Calculated properties

Q: What does HSE06 ΔSCF on r²SCAN+rVV10 geometries give for a surface O atom (bonded to H and Hf, and to Al of the adsorbate; level with the adsorbate-free surface's top heavy atom) beside intact adsorbed Al(NMe2)3 on amorphous HfO2 with 6.7 OH groups/nm² (areal coverage of 0.84 per square nanometer) (remark: its lab check passed, but had no case like this; one small patch, and a learned potential made the glass; at best metastable, as a reacted form is lower)?
A: The O 1s binding energy (referenced to the vacuum level of the adsorbate-free surface, calibrated to one measured line) is 537.44 eV and the XPS chemical shift of O 1s from the substrate component is 3.09 eV.

Q: What does PBEsol ΔSCF on r²SCAN+rVV10 geometries give for a surface O atom (bonded to H and Zr, and to Si of the adsorbate; donating an H bond to Cl; 0.9 Å above the adsorbate-free surface's top heavy atom) beside intact adsorbed Si2Cl6 on surface-hydroxylated m-ZrO2(-111) (4.5 OH_br/nm²) (areal coverage of 0.75 per square nanometer) (remark: its lab check passed, but had no case like this; partly dissociated, with a bond stretched by over 18%; a bond of the surface opens)?
A: The O 1s binding energy (referenced to the vacuum level of the adsorbate-free surface, calibrated to one measured line) is 536.91 eV and the XPS chemical shift of O 1s from the substrate component is 2.08 eV.

Q: What does HSE06 ΔSCF on r²SCAN+rVV10 geometries give for an O atom (in C4H10GaO3; bonded to 2 O) of the adsorbed product of the step O-GaEt2* + O3 → O-GaEt(CH2CH2-OOOH)* (earlier: GaEt3 binds at O-H and loses Et as C2H6) on α-cristobalite SiO2 (101) with silanol number αOH = 4.9 nm⁻² (single silanols) (areal coverage of 0.61 per square nanometer) (remark: its lab check passed, but had no case like this; the product may have lower forms; less sure, as electrons probably drifted into a level that the hole pulls down)?
A: The O 1s binding energy (referenced to the vacuum level of the adsorbate-free surface, calibrated to one measured line) is 540.57 eV and the XPS chemical shift of O 1s from the substrate component is 2.61 eV.

Task: estimate the HSE06 ΔSCF on r²SCAN+rVV10 geometries result for an O atom (in a molecule with no bond to the surface; bonded to P; accepting 2 H bonds from O) of intact adsorbed BuPO3H2 on hydroxylated α-Al2O3 (0001) facet with bridge-bonded OH at a surface concentration of 15.3/nm² (areal coverage of 0.73 per square nanometer) (remark: its lab check passed, but had no case like this).
Answer: O 1s binding energy (referenced to the vacuum level of the adsorbate-free surface, calibrated to one measured line) 535.17 eV and XPS chemical shift of O 1s from the substrate component 1.02 eV

Task: estimate the PBEsol ΔSCF on r²SCAN+rVV10 geometries result for an O atom (in a molecule with no bond to the surface; bonded to C; accepting an H bond from N) of intact adsorbed tBuCOOH on β-Si3N4(0001) with 6.0 NH2 and 6.0 NH per nm² (coverage 0.67 per nm²) (remark: its lab check passed, but had no case like this).
Answer: O 1s binding energy (referenced to the vacuum level of the adsorbate-free surface, calibrated to one measured line) 535.69 eV